amorphous SiO2 with 4.1 OH per nm², reaction [C11H19O2]* + Mo(CO)6 → [C11H19O2]Mo(CO)5* + CO at a full inhibitor layer of 2,2,6,6-tetramethyl-3,5-heptanedione (enol) (bound by Hthd + OH* → C11H19O2* + H2O; 1.4 per nm²), less one molecule per cell,, 1.45 nm² cell, gas at 10 Pa; transition-state theory on ωB97M-V//r2SCAN+rVV10 (remark: not checked against measurements; from a constrained structure, not a true saddle; one patch of a glass that a learned potential made; other bonds change too; the slab has a lower form; with estimated vibrations); log10(r$_{net}$ / s⁻¹) per site at 150 °C, competing reactions neglected: -23.0; log10(r$_{net}$ / s⁻¹) per site at 250 °C, competing reactions neglected: -18.7; log10(r$_{net}$ / s⁻¹) per site at 350 °C, competing reactions neglected: -15.7